{"compound": "HfAuAg(100)", "space_group": "P4/nmm", "system": "8.6 Å thick layer", "method": "DFT-PBEsol", "surface energy per unit area [J/m2]": 1.78}